ZrSrI2 (space group P-3m1, trigonal) by r²SCAN (remark: doubtful: it includes the strain energy of another functional's geometry) → formation energy -0.73 eV per atom
TiHfZn2O6 (space group C2/m, monoclinic) by GGA-PBE → average volume per atom 12.7 Å3/atom